DFT results

[DFT-PBEsol] o-Hf0.25Zr0.75O2 (Pca2₁, polar), stress-free, one Zr24Hf8O64 SQS, monodomain, 1 = long axis, 3 = polarization direction with fluorite as the nonpolar reference (remark: not checked against measurements): e33 = -1.50 C m⁻², e31 = -1.55 C m⁻², e32 = -1.69 C m⁻², e15 = -0.25 C m⁻², e24 = 0.75 C m⁻²
[DFT (LDA)] w-GaN:Sc with Sc at 16.7% of cation sites, (0001) film, ε_xx = ε_yy = +3%, single SQS cell (Ga40Sc8N48), single ferroelectric domain (remark: not checked against measurements): e33 = 1.99 C m⁻², e31 = -0.30 C m⁻², e15 = -0.15 C m⁻², effective piezoelectric stress coefficient e31,f of a clamped film = -1.15 C m⁻²
[DFT-PBEsol] vacancy-compensated Sc-doped Pca2₁ Hf0.5Zr0.5O2, Sc on 6.25% of cation sites and vacancies on 1.56% of O sites, (111)-oriented film, ε = -1% (biaxial), one Hf15Zr15Sc2O63 special quasirandom structure, monodomain, x1 along the long cell axis, x3 along P referenced to fluorite (remark: not checked against measurements): e33 = -1.34 C m⁻², e31 = -1.03 C m⁻², e32 = -1.45 C m⁻², e15 = -0.15 C m⁻², e24 = 0.72 C m⁻²
[DFT (LDA)] polar orthorhombic (Pca21) Hf0.5Zr0.5O2 with Ge on 6.25% of the cation sites, (001)-oriented film, ε = -2% (biaxial), one Hf15Zr15Ge2O64 special quasirandom structure, monodomain, x1 along the long cell axis, x3 along P referenced to fluorite (remark: not checked against measurements): e33 = -1.26 C m⁻², e31 = -1.15 C m⁻², e32 = -1.85 C m⁻², e15 = -0.09 C m⁻², e24 = 0.91 C m⁻²
[DFT-r2SCAN] vacancy-compensated Sr-doped Pca2₁ Hf0.5Zr0.5O2, Sr on 3.12% of cation sites and vacancies on 1.56% of O sites, (111)-oriented film, ε = 0% (biaxial), one Zr16Hf15SrO63 special quasirandom structure, monodomain, x1 along the long cell axis, x3 along P referenced to fluorite (remark: not checked against measurements): e33 = -1.32 C m⁻², e31 = -1.69 C m⁻², e32 = -1.70 C m⁻², e15 = -0.29 C m⁻², e24 = 0.60 C m⁻²
[DFT-HSE06] zinc- and vanadium-codoped wurtzite AlN, with 16.7% and 8.33% of cation sites occupied, respectively, zero pressure, one Al36Zn8V4N48 SQS, single-domain state (remark: not checked against measurements): e33 = 1.34 C m⁻², e31 = -0.44 C m⁻², e15 = -0.22 C m⁻², effective piezoelectric stress coefficient e31,f of a clamped film = -0.88 C m⁻²
[DFT-PBEsol] polar orthorhombic (Pca21) Hf0.5Zr0.5O2 with La on 6.25% of the cation sites and compensating vacancies on 1.56% of the O sites, (001) film at +3% biaxial strain, one quasi-random Hf15Zr15La2O63 cell, single domain, axis 1 the long one and 3 along the polarization as counted from fluorite (remark: not checked against measurements): e33 = -2.62 C m⁻², e31 = -4.47 C m⁻², e32 = -2.65 C m⁻², e15 = -0.89 C m⁻², e24 = 0.18 C m⁻²
[r²SCAN+rVV10] polar orthorhombic (Pca21) ZrO2 with Al on 6.25% of the cation sites, Ga on 6.25% of the cation sites and compensating vacancies on 3.12% of the O sites, stress-free, one quasi-random Zr28Al2Ga2O62 cell, single domain, axis 1 the long one and 3 along the polarization as counted from fluorite (remark: not checked against measurements; the polar phase is strongly distorted): e33 = -1.23 C m⁻², e31 = -0.67 C m⁻², e32 = -1.45 C m⁻², e15 = -0.10 C m⁻², e24 = 0.79 C m⁻²
[DFT (LDA)] wurtzite Al0.67Sc0.33N with Si on 6.25% of the cation sites and compensating vacancies on 2.08% of the cation sites, stress-free, one quasi-random Al28Sc16Si3N48 cell, single domain (remark: not checked against measurements): e33 = 2.69 C m⁻², e31 = -0.69 C m⁻², e15 = -0.32 C m⁻², effective piezoelectric stress coefficient e31,f of a clamped film = -2.61 C m⁻²
[DFT-HSE06] wurtzite ZnO with Ca on 25% of the cation sites, stress-free, one quasi-random Zn36Ca12O48 cell, single domain (remark: not checked against measurements): e33 = 1.61 C m⁻², e31 = -0.58 C m⁻², e15 = -0.39 C m⁻², effective piezoelectric stress coefficient e31,f of a clamped film = -1.68 C m⁻²
[r²SCAN+rVV10] polar orthorhombic (Pca21) Hf0.5Zr0.5O2 with Ga on 6.25% of the cation sites and F on 3.12% of the anion sites, stress-free, one Hf15Zr15Ga2O62F2 SQS, monodomain, 1 = long axis, 3 = polarization direction with fluorite as the nonpolar reference (remark: not checked against measurements): e33 = -1.58 C m⁻², e31 = -2.11 C m⁻², e32 = -1.71 C m⁻², e15 = -0.45 C m⁻², e24 = 0.72 C m⁻²
[r²SCAN+rVV10] Gd- and Nb-codoped o-HfO2 (Pca2₁), Gd at 3.12% and Nb at 3.12% of the cation sublattice, stress-free, one Hf30GdNbO64 SQS, monodomain, 1 = long axis, 3 = polarization direction with fluorite as the nonpolar reference (remark: not checked against measurements): e33 = -1.45 C m⁻², e31 = -1.71 C m⁻², e32 = -1.51 C m⁻², e15 = -0.24 C m⁻², e24 = 0.67 C m⁻²
[r²SCAN+rVV10] polar orthorhombic (Pca21) Hf0.5Zr0.5O2, (001) film at -1% biaxial strain, one quasi-random Hf16Zr16O64 cell, single domain, axis 1 the long one and 3 along the polarization as counted from fluorite (remark: not checked against measurements): e33 = -1.21 C m⁻², e31 = -1.20 C m⁻², e32 = -1.64 C m⁻², e15 = -0.14 C m⁻², e24 = 0.75 C m⁻²
[DFT (LDA)] w-GaN:Sb with Sb at 8.33% of cation sites, zero pressure, one Ga44Sb4N48 SQS, single-domain state (remark: not checked against measurements): e33 = 0.12 C m⁻², e31 = -0.01 C m⁻², e15 = -0.29 C m⁻², effective piezoelectric stress coefficient e31,f of a clamped film = -0.05 C m⁻²
[DFT (LDA)] w-Al0.67Sc0.33N:B with B at 16.7% of cation sites, (0001) film, ε_xx = ε_yy = -2%, single SQS cell (Al24Sc16B8N48), single ferroelectric domain (remark: not checked against measurements): e33 = 2.13 C m⁻², e31 = -0.83 C m⁻², e15 = -0.35 C m⁻², effective piezoelectric stress coefficient e31,f of a clamped film = -2.10 C m⁻²
[DFT-PBEsol] vacancy-compensated Sr-doped Pca2₁ HfO2, Sr on 3.12% of cation sites and vacancies on 1.56% of O sites, (111)-oriented film, ε = +1% (biaxial), one Hf31SrO63 special quasirandom structure, monodomain, x1 along the long cell axis, x3 along P referenced to fluorite (remark: not checked against measurements): e33 = -1.24 C m⁻², e31 = -1.72 C m⁻², e32 = -1.50 C m⁻², e15 = -0.31 C m⁻², e24 = 0.58 C m⁻²
[DFT-r2SCAN] wurtzite Al0.75Sc0.25N with Ga on 33.3% of the cation sites, stress-free, one quasi-random Al20Ga16Sc12N48 cell, single domain (remark: not checked against measurements): e33 = 1.76 C m⁻², e31 = -0.60 C m⁻², e15 = -0.26 C m⁻², effective piezoelectric stress coefficient e31,f of a clamped film = -1.40 C m⁻²
[DFT-r2SCAN] vacancy-compensated Er-doped Pca2₁ Hf0.5Zr0.5O2, Er on 6.25% of cation sites and vacancies on 1.56% of O sites, stress-free, one Hf15Zr15Er2O63 SQS, monodomain, 1 = long axis, 3 = polarization direction with fluorite as the nonpolar reference (remark: not checked against measurements): e33 = -1.23 C m⁻², e31 = -1.52 C m⁻², e32 = -1.54 C m⁻², e15 = -0.24 C m⁻², e24 = 0.65 C m⁻²
[DFT-PBEsol] zinc- and silicon-codoped wurtzite AlN, with 8.33% and 8.33% of cation sites occupied, respectively, zero pressure, one Al40Zn4Si4N48 SQS, single-domain state (remark: not checked against measurements): e33 = 1.48 C m⁻², e31 = -0.61 C m⁻², e15 = -0.34 C m⁻², effective piezoelectric stress coefficient e31,f of a clamped film = -1.06 C m⁻²
[DFT-PBEsol] magnesium- and hafnium-codoped wurtzite GaN, with 16.7% and 16.7% of cation sites occupied, respectively, zero pressure, one Ga32Mg8Hf8N48 SQS, single-domain state (remark: not checked against measurements): e33 = 1.60 C m⁻², e31 = -0.50 C m⁻², e15 = -0.27 C m⁻², effective piezoelectric stress coefficient e31,f of a clamped film = -1.23 C m⁻²
[DFT-r2SCAN] vacancy-compensated Yb-doped Pca2₁ HfO2, Yb on 18.8% of cation sites and vacancies on 4.69% of O sites, stress-free, one Hf26Yb6O61 SQS, monodomain, 1 = long axis, 3 = polarization direction with fluorite as the nonpolar reference (remark: not checked against measurements; the polar phase is strongly distorted; a more distorted form of the stress-free polar phase is lower): e33 = 0.15 C m⁻², e31 = 0.53 C m⁻², e32 = -0.18 C m⁻², e15 = 0.31 C m⁻², e24 = 0.77 C m⁻²
[DFT-PBEsol] polar orthorhombic (Pca21) HfO2 with La on 12.5% of the cation sites, Ge on 6.25% of the cation sites and compensating vacancies on 3.12% of the O sites, stress-free, one quasi-random Hf26La4Ge2O62 cell, single domain, axis 1 the long one and 3 along the polarization as counted from fluorite (remark: not checked against measurements; the polar phase is strongly distorted): e33 = -0.98 C m⁻², e31 = -1.31 C m⁻², e32 = -0.48 C m⁻², e15 = -0.12 C m⁻², e24 = 0.75 C m⁻²
[r²SCAN+rVV10] wurtzite GaN with Sr on 25% of the cation sites and Hf on 25% of the cation sites, stress-free, one quasi-random Ga24Sr12Hf12N48 cell, single domain (remark: not checked against measurements): e33 = 1.71 C m⁻², e31 = -0.42 C m⁻², e15 = -0.31 C m⁻², effective piezoelectric stress coefficient e31,f of a clamped film = -1.42 C m⁻²
[r²SCAN+rVV10] wurtzite GaN with Mg on 16.7% of the cation sites and Zr on 16.7% of the cation sites, (0001) film at +2% biaxial strain, one quasi-random Ga32Mg8Zr8N48 cell, single domain (remark: not checked against measurements): e33 = 2.43 C m⁻², e31 = -0.37 C m⁻², e15 = -0.17 C m⁻², effective piezoelectric stress coefficient e31,f of a clamped film = -1.61 C m⁻²